crystal & space group & system & method & net spin moment [Bohr magnetons per atom] \\
\hline
BiVS4 & P2/m & +3% biaxial strain in (100), no Poisson relaxation & LDA & 0.02 \\